Computed values

3C-silicon carbide, substitutional Au impurity at the Si site, 3C polytype, charge +2, spin 1/2, about C3v symmetry, nucleus: Au with 4 C at 2.09 to 2.10 Å, part of the defect, 2.1 Å from the atom with the most spin | HSE (remark: transition-metal guests' couplings missed their lab check; the orbital term is left out, and may be large) | ¹⁹⁷Au isotropic hyperfine coupling constant -74.6 MHz | axial hyperfine constant b of the ¹⁹⁷Au nucleus (where A∥ = a + 2b) 24.0 MHz
OH-terminated Si(111) (one OH per surface Si atom), In atom (in C2H6In; bonded to 2 C, and to O of the surface) of reacted InMe3 (split into C2H7InO (with OH from the slab, with no bond to the surface) and CH3 (on Si)), surface coverage 0.87 nm⁻² | r2SCAN ΔSCF on r2SCAN+rVV10 geometries (remark: not checked against measurements; an idealized termination; other products may be lower) | initial-state In 3d5/2 CLS referenced to In bonded to 3 C in InMe3 vapor 0.86 eV